Simulation summary

Task: estimate the r2SCAN+rVV10//rev-vdW-DF2 result for O adatom on Rh(111) already carrying 4.0 C atoms/nm² (1.01 nm² cell) (remark: the same calculation in rev-vdW-DF2 missed its lab check on clean surfaces; the slab's lower magnetic state isn't used).
Answer: formation energy with H2O(g) and H2(g) as reference states 0.52 eV and adsorption energy relative to that on the clean surface (positive = destabilized) 0.35 eV

Q: What does optB88-vdW//rev-vdW-DF2 give for IrCp adsorbed on Ir(211) (remark: the same calculation in rev-vdW-DF2 missed its lab check)?
A: The formation energy referenced to solid Ir and gas-phase CH4 and H2 is 3.78 eV.

Q: What does DFT-HSE06 give for an O vacancy near the interface of amorphous Al2O3 on amorphous InGaZnO4 (0.2 Å into the amorphous InGaZnO4 from interface 1, at a site bonded to 1 Al + 1 Ga + 1 Zn, Fermi level at the VBM of amorphous InGaZnO4, against O2 molecules) (remark: one site in one model; a lower structure may be missing; not checked against measurements)?
A: The defect formation energy in charge state +2 is -1.84 eV.

Task: estimate the HISS result for V_O defect in the interface region of a-HfO2 on a-In3GaZn2O8 (2.5 Å into the amorphous In3GaZn2O8 from interface 1, at a site bonded to 3 In + 1 Zn, Fermi level at the VBM of amorphous In3GaZn2O8, against O2 molecules) (remark: one site in one model; a lower structure may be missing; not checked against measurements).
Answer: defect formation energy in charge state +2 -1.93 eV

Q: What does HISS give for interstitial C near the interface of SiO2 on the polar faces of 4H-SiC (0.9 Å into the amorphous SiO2 from interface 2, the C face, (000-1), of 4H-SiC against SiO2, bonded to 2 O + 1 Si at charge +1, bonded to 2 O + 2 Si at charge -2, Fermi level at the VBM of 4H-SiC, against graphite) (remark: one site in one model; includes a wider rearrangement of the stack; the defect moves or rebonds away from this site; not checked against measurements)?
A: The defect formation energy in charge state +1 is 2.36 eV.

Q: What does optB88-vdW//rev-vdW-DF2 give for CH on O-precovered Ru(0001) (3.9 O/nm²) (1.02 nm² cell) (remark: the same calculation in rev-vdW-DF2 missed its lab check on clean surfaces)?
A: The formation energy with CH4(g) and H2(g) as reference states is 0.98 eV and the adsorption energy relative to that on the clean surface (positive = destabilized) is 0.50 eV.

Q: What does rev-vdW-DF2 give for cyclo[CH2CH2CH2CH2CH2CH]* on Mo(111) (remark: this method missed its lab check)?
A: The formation energy with CH4(g) and H2(g) as reference states is 3.48 eV.

Task: estimate the DFT-r2SCAN result for one N atom replacing one O atom in amorphous Ga-Zn oxide (Ga:Zn atomic ratio 5:1) (at an O site originally bonded to Ga at 1.81 Å, Ga at 1.87 Å, Ga at 1.96 Å, Fermi level at the conduction band minimum, against ½N2 and ½O2) (remark: a learned potential made the glass; not checked against measurements, and a related check on crystals missed; one site in one model).
Answer: formation energy in charge state +1 6.15 eV and formation energy in charge state -1 3.31 eV